Simulation summary

Compound	Space group	Case	Theory	Result
(1 1 0) BiTe₄Tl₅ surface	C2/m	8.8 Å film	DFT (PBEsol)	surface energy 0.26 J/m2
(1 1 0) MnTiW₂ surface	F4̄3m	10.8 Å film	BLYP	magnetic moment 0.18 μB/atom